Calculated properties

[r2SCAN+rVV10] methylated silica glass (SiCOH) with three Si atoms per methyl group (simulation cell Si₃₀C₁₀O₅₅H₃₀), reaction Si-CH3 + CH3OH → Si-OCH3 + CH4 of one molecule with one Si-CH3 bond, post-reaction structure, single representative site, starting from Si-C length 1.84 Å, attacked Si coordination 3 O + 1 C, leaving C coordination 3 H + 1 Si, angles at C of 109, 111 and 112 deg to the bond (remark: the glass is a bond-switching model): Bader charge on the attacked Si atom = 3.26 e, AIM charge on the oxygen atom from the reactant molecule = -1.40 e
[r2SCAN with a full core hole] amorphous indium-zinc oxide (1:1 In:Zn), O atom (neighbours In at 2.03 Å (which has 4 O), In at 2.23 Å (5 O), In at 2.30 Å (6 O), In at 2.32 Å (6 O)), non-defective cell, melt-quench realization 6, spectrum broadened by 1 eV, photon energies calibrated using the experimental ZnO peak (remark: such values missed their lab check; a learned potential made the glass): photon energy at which the O K-edge absorption cross section first reaches 0.25 Mb = 530.47 eV, O K-edge XAS centroid (528–548 eV) = 538.29 eV, E_peak (O K-edge XAS, peak 1 of 4) = 534.3 eV, O K-edge photoabsorption peak location (no. 2 of 4) = 537.4 eV, O K-edge photoabsorption peak location (no. 3 of 4) = 540.4 eV, location of the 4th of 4 maxima in the O K-edge absorption cross-section = 544.4 eV
[r2SCAN+rVV10] Si(100)-(2×1)-H with singly H-terminated dimer atoms, reaction Si-H* + FeCp2 → Si-Fe(C5H5)* + CpH (ligand exchange on a hydrogen-ended surface), A = 1.18 nm² per surface cell (remark: not checked against measurements; its electronic state is in doubt): net reaction energy including product desorption, from separated reactants to separated products = 1.68 eV, product desorption energy = 0.23 eV
[HSE06+rVV10 on r2SCAN+rVV10 geometries] Sn adatom on free-standing O-doped 1H-MoSe₂ monolayer (one upper-face Se replaced by O) (remark: the same calculation in r2SCAN+rVV10 missed its lab check): depth of the deepest binding site below the free-atom energy (positive if bound) = 1.45 eV, E_TS (through-sheet penetration, free atom = 0) = 2.35 eV, energy of the most strongly bound site measured from the adatom state on the pristine sheet = -0.34 eV, transition-state energy of through-layer migration, adatom on the pristine layer as reference = 3.46 eV
[BEEF-vdW on rev-vdW-DF2 geometries] uncoated AlN(101̄0) substrate, ordered monolayer of the phosphonic acid C10H6F17O3P (R-PO(OH)2 → RPO3H* + H*, R = 1H,1H,2H,2H-perfluorodecyl, H* on a surface anion), 3.24 molecules/nm², 1 per cell (remark: not checked against measurements; protons moved, so the layer isn't quite the equation's product): grafting energy per molecule from the vapour onto the ungrafted surface (favourable when negative) = -7.23 eV
[HSE06-D3(BJ)//r2SCAN+rVV10] (101) surface of α-cristobalite SiO₂ with 4.9 Q³ silanols per nm², reaction Zr-O-H* + ZrCl4 → Zr-O-ZrCl3* + HCl (next cycle's ligand exchange; following O-H* + ZrCl4 → O-ZrCl3* + HCl and then O-ZrCl3* + H2O → O-ZrCl2(OH)* + HCl and then O-ZrCl2(OH)* + H2O → O-ZrCl(OH)2* + HCl and then O-ZrCl(OH)2* + H2O → O-Zr(OH)3* + HCl; the grafted Zr is bonded to one O and one OH of the surface), in-plane supercell area of 1.63 nm² (remark: r2SCAN+rVV10 missed its lab check on barriers; a lower path may exist): E(TS) − E(adsorbed reactants) = 1.11 eV, transition-state energy relative to the separated reactants = -0.83 eV, reverse activation energy relative to the adsorbed products = 0.04 eV, overall activation energy (maximum energy increase from any state to any later state, including desorption) = 1.40 eV
[r2SCAN+rVV10] one Kr atom on free-standing graphene with a 16-atom hole (four rings, fused as in pyrene) whose 10 rim atoms are replaced by O, in its physisorption well: perpendicular distance to the sheet mid-plane = 0.06 Å, distance to the defect center projected onto the sheet plane = 0.72 Å, Bader charge on Kr = 0.00 e, minimum Kr(guest)–O(sheet) distance = 3.72 Å, maximum atomic displacement in the sheet = 0.00 Å, total m_spin = 0.00 Bohr magnetons
[ωB97X-D3(BJ)] reactant complex of the gas-phase protolysis Al(CH3CH(CH3)O)(CH3)(OH) + H2O → Al(CH3CH(CH3)O)(OH)2 + CH4, spin singlet: H–C distance (bond formed in the reaction) = 3.04 Å, Mayer bond order for the hydrogen–carbon bond established in the course of the reaction = 0.00